Computed values

Cd2Zr3O8 (C2/m, #12) | MGGAC | calculated VBM–CBM gap 4.07 eV
cubic potassium zinc fluoride, +1.2% isotropic strain within the (110) plane | PET-OMat-S (machine-learned potential) | total energy per atom referenced to zero strain 1.480 meV atom⁻¹ | direction-averaged in-plane stress σip (positive for tension) 1.379 GPa
AlCuS2 (R-3m, #166), at the lattice parameters of ScCuS2 | mBEEF | calculated lowest direct bandgap 2.357 eV; vs experiment: unstrained AlCuS2 (chalcopyrite, I-42d): band gap 3.49 eV
C10H8As3O6Nb (C2) | HSE12 | calculated VBM–CBM gap 2.72 eV
Lu2TeS (R3m) | optB88-vdW | volume 23.2 Å3/atom
Sr2RuAuZn6 (C2/m, #12) | r2SCAN+SOC (remark: doubtful: it includes the strain energy of another functional's geometry) | ΔHf -0.25 eV atom⁻¹
MoNb3CrN5 (Imm2, #44) | r2SCAN | calculated VBM–CBM gap 0.00 eV
Co2AlSn (Cmcm, #63) | PBEsol | calculated VBM–CBM gap 0.00 eV